thermal ALD of CuAl2 on Al/Cu-terminated θ-CuAl2(101) from [CuI]3, then Al(CH3CH(CH2)CH3)3, doses: 10 Pa for 2 s then 100 Pa for 10 s, with 5 s purges; a mean-field microkinetic model on rev-vdW-DF2 (worse than guessing on published processes) (remark: this model missed its lab check; growth may be false or begin too cold, as the functionals may put it too far downhill; growth from the precursor alone may be false; saturation is unsure, as dense layers rebuild the surface; unlimited, CVD-like growth from an endless supply of gas, off the film's composition; the co-reactant alone keeps depositing its own metal); net Al GPC at 300 °C: 340000 atoms/nm²; net Cu GPC at 300 °C: 44000 atoms/nm²; net Al GPC at 400 °C: 3.1e+06 atoms/nm²; net Cu GPC at 400 °C: 150000 atoms/nm²